## I–Os pair (neutral atoms, isolated), lowest state found, classical two-body scattering using the repulsive portion of V(R), COM collision energy
scalar-relativistic Hartree-Fock results
remark: not checked against measurements
momentum transfer cross-section σ$_{mt}$ at a collision energy of 100 eV: 5.92 Å²
momentum transfer cross-section σ$_{mt}$ at a collision energy of 300 eV: 3.85 Å²
momentum transfer cross-section σ$_{mt}$ at a collision energy of 1000 eV: 2.20 Å²
momentum transfer cross-section σ$_{mt}$ at a collision energy of 3000 eV: 1.23 Å²

## V–Sb pair (neutral atoms, isolated), lowest state found, classical two-body scattering using the repulsive portion of V(R), COM collision energy
scalar-relativistic r²SCAN results
remark: not checked against measurements
momentum transfer cross-section σ$_{mt}$ at a collision energy of 100 eV: 4.62 Å²
momentum transfer cross-section σ$_{mt}$ at a collision energy of 300 eV: 2.82 Å²
momentum transfer cross-section σ$_{mt}$ at a collision energy of 1000 eV: 1.45 Å²
momentum transfer cross-section σ$_{mt}$ at a collision energy of 3000 eV: 0.754 Å²

## Cd–W pair (neutral atoms, isolated), lowest state found, classical two-body scattering using the repulsive portion of V(R), COM collision energy
scalar-relativistic MP2 results
remark: not checked against measurements
momentum transfer cross-section σ$_{mt}$ at a collision energy of 100 eV: 5.35 Å²
momentum transfer cross-section σ$_{mt}$ at a collision energy of 300 eV: 3.45 Å²

## Mn–Sn pair (neutral atoms, isolated), lowest state found, classical two-body scattering using the repulsive portion of V(R), COM collision energy
scalar-relativistic MP2 results
remark: not checked against measurements; less sure, as one determinant describes the pair poorly
momentum transfer cross-section σ$_{mt}$ at a collision energy of 100 eV: 4.52 Å²
momentum transfer cross-section σ$_{mt}$ at a collision energy of 300 eV: 2.77 Å²

## Ag–Hg pair (neutral atoms, isolated), lowest state found, classical two-body scattering using the repulsive portion of V(R), COM collision energy
scalar-relativistic MP2 results
remark: not checked against measurements
momentum transfer cross-section σ$_{mt}$ at a collision energy of 100 eV: 5.77 Å²

## an isolated pair of neutral Se and Ru atoms, lowest electronic state found, classical scattering by the repulsive part of the potential, by centre-of-mass energy
scalar-relativistic ωB97M-V results
remark: not checked against measurements
momentum transfer cross-section σ$_{mt}$ at a collision energy of 100 eV: 4.45 Å²
momentum transfer cross-section σ$_{mt}$ at a collision energy of 300 eV: 2.89 Å²
momentum transfer cross-section σ$_{mt}$ at a collision energy of 1000 eV: 1.57 Å²
momentum transfer cross-section σ$_{mt}$ at a collision energy of 3000 eV: 0.830 Å²

## Br–Bi pair (neutral atoms, isolated), lowest state found, classical two-body scattering using the repulsive portion of V(R), COM collision energy
scalar-relativistic ωB97M-V results
remark: not checked against measurements
momentum transfer cross-section σ$_{mt}$ at a collision energy of 100 eV: 5.52 Å²
momentum transfer cross-section σ$_{mt}$ at a collision energy of 300 eV: 3.50 Å²
momentum transfer cross-section σ$_{mt}$ at a collision energy of 1000 eV: 1.98 Å²
momentum transfer cross-section σ$_{mt}$ at a collision energy of 3000 eV: 1.08 Å²

## Fe–Zr pair (neutral atoms, isolated), lowest state found, classical two-body scattering using the repulsive portion of V(R), COM collision energy
scalar-relativistic CCSD(T) results
remark: not checked against measurements; a point of its curve is missing; less sure, as one determinant describes the pair poorly
momentum transfer cross-section σ$_{mt}$ at a collision energy of 100 eV: 3.51 Å²
momentum transfer cross-section σ$_{mt}$ at a collision energy of 300 eV: 2.31 Å²
momentum transfer cross-section σ$_{mt}$ at a collision energy of 1000 eV: 1.34 Å²
momentum transfer cross-section σ$_{mt}$ at a collision energy of 3000 eV: 0.699 Å²

## an isolated pair of neutral Ge and Sr atoms, lowest electronic state found, classical scattering by the repulsive part of the potential, by centre-of-mass energy
scalar-relativistic MP2 results
remark: not checked against measurements
momentum transfer cross-section σ$_{mt}$ at a collision energy of 100 eV: 4.43 Å²
momentum transfer cross-section σ$_{mt}$ at a collision energy of 300 eV: 2.66 Å²
momentum transfer cross-section σ$_{mt}$ at a collision energy of 1000 eV: 1.43 Å²
momentum transfer cross-section σ$_{mt}$ at a collision energy of 3000 eV: 0.758 Å²

## S–Br pair (neutral atoms, isolated), lowest state found, classical two-body scattering using the repulsive portion of V(R), COM collision energy
scalar-relativistic LDA results
remark: not checked against measurements
momentum transfer cross-section σ$_{mt}$ at a collision energy of 100 eV: 3.76 Å²
momentum transfer cross-section σ$_{mt}$ at a collision energy of 300 eV: 2.20 Å²
momentum transfer cross-section σ$_{mt}$ at a collision energy of 1000 eV: 1.07 Å²
momentum transfer cross-section σ$_{mt}$ at a collision energy of 3000 eV: 0.510 Å²

## an isolated pair of neutral P atoms, lowest electronic state found, classical scattering by the repulsive part of the potential, by centre-of-mass energy
scalar-relativistic PBE0 results
remark: not checked against measurements
momentum transfer cross-section σ$_{mt}$ at a collision energy of 100 eV: 3.01 Å²
momentum transfer cross-section σ$_{mt}$ at a collision energy of 300 eV: 1.60 Å²
momentum transfer cross-section σ$_{mt}$ at a collision energy of 1000 eV: 0.727 Å²
momentum transfer cross-section σ$_{mt}$ at a collision energy of 3000 eV: 0.298 Å²

## an isolated pair of neutral B and Rb atoms, lowest electronic state found, classical scattering by the repulsive part of the potential, by centre-of-mass energy
scalar-relativistic MP2 results
remark: not checked against measurements
momentum transfer cross-section σ$_{mt}$ at a collision energy of 100 eV: 2.56 Å²
momentum transfer cross-section σ$_{mt}$ at a collision energy of 300 eV: 1.35 Å²
momentum transfer cross-section σ$_{mt}$ at a collision energy of 1000 eV: 0.582 Å²
momentum transfer cross-section σ$_{mt}$ at a collision energy of 3000 eV: 0.236 Å²